With MS2, we obtain for HfMo3N4 in P2/m (+2.25% shear strain between [001] and [010]) a density of states within about 0.2 eV of the Fermi level of 0.434 states/eV per atom. Calculations on V2RuCoSi2 in R-3m (-1% biaxial strain in the (0001) plane) with DFT (PBE) yield a density of states within about 0.2 eV of the Fermi level of 0.915 states/eV per atom. With DFT (PBEsol), we obtain for RhCu2Al3 in Fmm2 (at 5 GPa) a density of states within about 0.2 eV of the Fermi level of 0.355 states/eV per atom. With RPBE, we obtain for HfWN2 in P-6m2 a density of states within about 0.2 eV of the Fermi level of 0.315 states/eV per atom and a mean Fermi velocity of 2.749 10⁵ m/s. With vdW-DF, we obtain for Ni3Cu3Sn2 in Pmm2 (+2% biaxial strain in the (100) plane) a density of states within about 0.2 eV of the Fermi level of 0.539 states/eV per atom. Calculations on a 2D sheet of AlVTe4 (+1.6% biaxial strain in its plane) with DFT (PBEsol) yield a density of states within about 0.2 eV of the Fermi level of 0.588 states/eV per atom, a spin polarisation near the Fermi level of 41.56 %, a largest spin moment on one atom of 0.989 μB, an energy relative to the unstrained cell of 3.987 meV/atom and a mean in-plane stress, positive in tension of 1.080 N/m. With DFT (r2SCAN), we obtain for ordered ReS0.5Se1.5 in P3m1 a density of states within about 0.2 eV of the Fermi level of 0.717 states/eV per atom. With revTPSS, we obtain for beta-MoGe2 a density of states within about 0.2 eV of the Fermi level of 0.209 states/eV per atom and a mean Fermi velocity of 4.026 10⁵ m/s. Calculations on Co5Mo3 in R32 (on the lattice of W5Mo3) with DFT (LDA) (remark: doubtful) yield a density of states within about 0.2 eV of the Fermi level of 1.307 states/eV per atom. With DFT (PBE), we obtain for double perovskite Ba2CaOsO6 (at 3 GPa) a density of states within about 0.2 eV of the Fermi level of 0.477 states/eV per atom, a spin polarisation near the Fermi level of 81.68 % and a largest spin moment on one atom of 1.259 μB. Calculations on ordered W0.5Mo0.5S2 in P2/m with r2SCAN+rVV10 yield a density of states within about 0.2 eV of the Fermi level of 0.327 states/eV per atom. Calculations on NiCu in P-6m2 with revPBE (remark: doubtful) yield a density of states within about 0.2 eV of the Fermi level of 0.812 states/eV per atom and a spin polarisation near the Fermi level of -24.19 %. Calculations on CdGaGeH in P3m1 with DFT (PBE) yield a density of states within about 0.2 eV of the Fermi level of 0.251 states/eV per atom and a mean Fermi velocity of 9.284 10⁵ m/s. With optB88-vdW, we obtain for L10 NiFe a density of states within about 0.2 eV of the Fermi level of 0.633 states/eV per atom, a mean Fermi velocity of 4.691 10⁵ m/s, a spin polarisation near the Fermi level of -41.63 % and a largest spin moment on one atom of 2.567 μB. When Fe0.5Ni0.5 (alloy, Fm-3m) is measured, the ordered moment is 2.6 μB (for Fe, neutron diffraction and magnetometry). Calculations on TiS2 in P-3m1 (+1.5% biaxial strain in the (0001) plane) with DFT (LDA) (remark: doubtful) yield a density of states within about 0.2 eV of the Fermi level of 0.186 states/eV per atom. Calculations on Cu3Sn in P63/mmc with DFT (LDA) (remark: doubtful) yield a density of states within about 0.2 eV of the Fermi level of 0.279 states/eV per atom. Calculations on T′-La2CuO4 in I4/mmm with DFT (PBE) (remark: doubtful) yield a density of states within about 0.2 eV of the Fermi level of 0.132 states/eV per atom. With DFT (PBEsol), we obtain for CsB3C5 in Amm2 a density of states within about 0.2 eV of the Fermi level of 0.183 states/eV per atom. Calculations on B2 ZrCu (+1.5% biaxial strain in the (001) plane, other dimensions held) with PBE+SOC yield a density of states within about 0.2 eV of the Fermi level of 1.438 states/eV per atom and a mean Fermi velocity of 2.842 10⁵ m/s. Calculations on TaWMo2P4 in Amm2 (+2% biaxial strain in the (001) plane) with revTPSS yield a density of states within about 0.2 eV of the Fermi level of 0.462 states/eV per atom. With DFT (PBEsol), we obtain for AuCu3Sn4 in C2/m a density of states within about 0.2 eV of the Fermi level of 0.317 states/eV per atom. Calculations on VPtNi in Imm2 (+1% uniaxial strain along [100]) with DFT (PBE) yield a density of states within about 0.2 eV of the Fermi level of 0.816 states/eV per atom, a mean Fermi velocity of 3.475 10⁵ m/s, an energy relative to the unstrained cell of 1.303 meV/atom and a uniaxial stress, positive in tension of 2.522 GPa. With DFT (PBE), we obtain for LiRh3 in Imm2 (+1.6% biaxial strain in the (100) plane) a density of states within about 0.2 eV of the Fermi level of 0.917 states/eV per atom, a mean Fermi velocity of 3.977 10⁵ m/s and a mean in-plane stress, positive in tension of 5.352 GPa. With PW91, we obtain for ordered Ba0.5Ca0.5RuO3 in Imm2 (on the lattice of BaSrRu2O6) a density of states within about 0.2 eV of the Fermi level of 0.440 states/eV per atom, a spin polarisation near the Fermi level of -31.74 % and a largest spin moment on one atom of 1.242 μB.